When NaIn2I3 (space group Immm, No. 71) is calculated with PBE0, the calculated lowest direct band-gap energy E_dir is 3.102 eV.

When BeCd3Se4 (space group I-42m) (on the lattice of BeZn3Se4) is calculated with SCAN0, the calculated lowest direct band-gap energy E_dir is 3.514 eV.